compound & system & method & remark & log10(k$_{f}$/s⁻¹) at 200 °C & log10(k$_{f}$/s⁻¹) at 300 °C & log10(k$_{f}$/s⁻¹) at 400 °C & log10 of the reverse rate constant in s⁻¹ at 300 °C, per site at unit coverages & log10 γ at 300 °C, γ = reaction probability per gas-surface collision \\
\hline
reaction Co(acac)3* → Co(CH3C(O)CHC(CH2)O)(acac)2* + H* on Co/Si-terminated CoSi(100) & acac: acetylacetonate & harmonic transition-state theory on r²SCAN+rVV10//rev-vdW-DF2 & the same calculation in rev-vdW-DF2 missed its lab check on barriers; the slab's lower magnetic state isn't used & 5.5 & 6.6 & 7.4 & -2.1 & 0.0 \\